Simulation summary

## OH-terminated amorphous SiO₂ (4.1 OH nm⁻²), reaction O-[C3H9Si]* + Mn(iPr-amd)2 → O-Mn(iPr-amd)* + [C3H9Si]iPr-amd (Mn(iPr-amd)2 = bis(N,N'-diisopropylacetamidinato)manganese) at a full inhibitor layer of (dimethylamino)trimethylsilane (bound by SiMe3(NMe2) + H* → SiC3H9* + C2H7N; 2.8 per nm²), less one molecule per cell,, simulation cell cross-section 1.45 nm²
r2SCAN+rVV10 results
remark: an unconfirmed saddle; one patch of a glass that a learned potential made; the slab has a lower form
qB(reacting O, TS) from Bader charge analysis: -1.65 e
qB(reacting Si, TS) from Bader charge analysis: 2.91 e
qB(reacting Mn, TS) from Bader charge analysis: 1.41 e
qB(reacting N, TS) from Bader charge analysis: -1.23 e